Simulation summary

BEEF-vdW predicts that Cu2HgPbTe4 in I-42m has an E_f of -0.08 eV atom⁻¹. PET-OMat-S (machine-learned potential) gives Sc2CH2 in #164 ((0001) biaxial strain, ε = +1%) (remark: without LO-TO splitting) a highest optical phonon frequency at Γ of 1117 1/cm. PBEsol gives D023 InPd3 (+2% uniaxial deformation along [001]) a volume per atom of 15.7 Å³/atom. SevenNet-0 (machine-learned potential) gives HfMgO6Y2 in #146 a bulk elastic modulus of 124 GPa. evGW0@r2SCAN gives stannite CuGaSe4Zn2 a calculated lowest direct band-gap energy E_dir of 1.579 eV. r2SCAN+D3(BJ) gives 2H-tungsten diselenide in #194 (pressure: 4.5 GPa) a volume strain εV of -7.035 %. r²SCAN predicts that LiO4ScZn2 in #121 (lattice fixed to that of LiZn2AlO4) has a static dielectric constant of 7.2. r2SCAN+rVV10 predicts that HfSTe in #164 has a volume per atom of 26.2 Å³/atom. PBEsol predicts that B4TiY in #47 has a DOS within ~0.4 eV of EF of 0.245 states/eV per atom, a Hill shear modulus of 187.6 GPa, a Young's modulus (Voigt–Reuss–Hill average) of 432.0 GPa, a largest normal-mode wavenumber at the simulation cell's Brillouin-zone center of 902.4 1/cm, an E_mix (ref. YB2 and TiB2, both P6/mmm) of 96.31 meV per atom and a Poisson's ratio from the Hill-averaged bulk and shear moduli of 0.152. HSE06 predicts that Co2NiPt in #139 ((100) biaxial strain, ε = -2%) has a DOS within ~0.2 eV of EF of 0.456 states/eV per atom, a degree of spin polarisation around EF of -56.61 %, a largest atomic spin magnetic moment of 2.300 Bohr magnetons, a total energy per atom referenced to zero strain of 4.622 meV per atom and an average in-plane stress (tensile positive) of -2.800 GPa. r²SCAN gives AuCa2 in #64 (+1% uniaxial deformation along [100]) a DOS within ~0.2 eV of EF of 0.743 states/eV per atom. HSE06 predicts that AgCoSn2 in #164 (remark: without LO-TO splitting) has a highest optical phonon frequency at Γ of 226 1/cm. MS-PBEl predicts that Al3AsGaN3 in #6 (+0.8% uniaxial deformation along [100]) has a DOS within ~0.2 eV of EF of 0.065 states/eV per atom, a total energy per atom referenced to zero strain of 0.582 meV per atom and a σ (uniaxial, tension positive) of 1.960 GPa. AK13 gives F6LiRu in #148 a net magnetic moment μ of 0.38 Bohr magnetons per atom. r²SCAN predicts that CaCeLaZn in #139 has a net magnetic moment μ of 0.48 Bohr magnetons per atom. MACE-MPA-0 (machine-learned potential) predicts that Rh2TaTi5 in #115 has a C44 of 30.05 GPa, a Poisson's ratio from the Hill-averaged bulk and shear moduli of 0.428, a longitudinal sound speed in the polycrystalline material of 4.639 km s⁻¹, a transverse sound velocity vt of the polycrystalline aggregate of 1.645 km s⁻¹ and an elastic Debye temperature θD of 221.8 K.